YCuAl2 (R-3m)
functional: DFT (r2SCAN)
small-sphere absorption in water over the 400–700 nm range: 14 μm²/μm³
small-sphere absorption in water over the 700–1350 nm range: 6.0 μm²/μm³

Ti4CuAlN2 (P-6m2)
functional: DFT (r2SCAN)
small-sphere absorption in water over the 400–700 nm range: 14 μm²/μm³
small-sphere absorption in water over the 700–1350 nm range: 5.7 μm²/μm³

HfNiPd (Amm2)
functional: DFT (r2SCAN)
small-sphere absorption in water over the 400–700 nm range: 13 μm²/μm³
small-sphere absorption in water over the 700–1350 nm range: 5.1 μm²/μm³

Sr₂AgAu₃As₄ (P4̄m2)
functional: DFT (r2SCAN)
small-sphere absorption in water over the 400–700 nm range: 17 μm²/μm³
small-sphere absorption in water over the 700–1350 nm range: 8.3 μm²/μm³

YZr₂B₆ (P6/mmm)
functional: DFT (r2SCAN)
small-sphere absorption in water over the 400–700 nm range: 13 μm²/μm³
small-sphere absorption in water over the 700–1350 nm range: 8.3 μm²/μm³

Sc₆Rh₅Pd (Immm)
functional: DFT (r2SCAN)
small-sphere absorption in water over the 400–700 nm range: 23 μm²/μm³
small-sphere absorption in water over the 700–1350 nm range: 6.5 μm²/μm³

Ba₂NiReO₆ (Fm3̄m)
functional: r2SCAN+U
small-sphere absorption in water over the 400–700 nm range: 1.0 μm²/μm³
small-sphere absorption in water over the 700–1350 nm range: 0.21 μm²/μm³

Co₂NiGa₈ (Cmmm)
functional: DFT (r2SCAN)
small-sphere absorption in water over the 400–700 nm range: 14 μm²/μm³
small-sphere absorption in water over the 700–1350 nm range: 6.0 μm²/μm³

MgAu2Zn2Ga2 (C2/m)
functional: DFT (r2SCAN)
small-sphere absorption in water over the 400–700 nm range: 10 μm²/μm³
small-sphere absorption in water over the 700–1350 nm range: 4.9 μm²/μm³

BaAu4Al4 (I4/m)
functional: DFT (r2SCAN)
small-sphere absorption in water over the 400–700 nm range: 13 μm²/μm³
small-sphere absorption in water over the 700–1350 nm range: 3.9 μm²/μm³

La₇Rh₅ (C2/m)
functional: DFT (r2SCAN)
small-sphere absorption in water over the 400–700 nm range: 14 μm²/μm³
small-sphere absorption in water over the 700–1350 nm range: 5.6 μm²/μm³

Zr2Zn15Al2 (R-3m)
functional: DFT (r2SCAN)
small-sphere absorption in water over the 400–700 nm range: 7.9 μm²/μm³
small-sphere absorption in water over the 700–1350 nm range: 3.7 μm²/μm³